formula, case, functional, remark, net growth per cycle (GPC) of Mo at 200 °C [atoms/nm²], net growth per cycle (GPC) of Mo at 300 °C [atoms/nm²], net growth per cycle (GPC) of Mo at 400 °C [atoms/nm²]
thermal ALD cycle MoCl4 / purge / N2H4 / purge for Mo on Mo(110), "doses: 10 Pa for 2 s then 100 Pa for 10 s, with 5 s purges", a mean-field microkinetic model on r²SCAN+rVV10//rev-vdW-DF2 (worse than guessing on published processes), "this model missed its lab check; saturation is unsure, as dense layers rebuild the surface; no growth of Mo, with solid MoN favoured; that may be false, as this functional puts deposition too far uphill", 0.00, 0.00, 0.00